Simulation summary

the reaction Hf(NH2)(Cp)* → Hf(NH2)* + (Cp)* on Hf/N-terminated HfN(100) was studied in rev-vdW-DF2 (remark: the saddle has no imaginary mode on a rigid slab; close to its periodic image, so may depend on the cell's size; DFT didn't follow the whole path), where its transition-state Hf–C bond length for the bond being broken equals 5.09 Å, its net Bader charge of the adsorbate at the transition state equals -0.68 e and its change in forward activation energy on including zero-point energy equals -0.05 eV.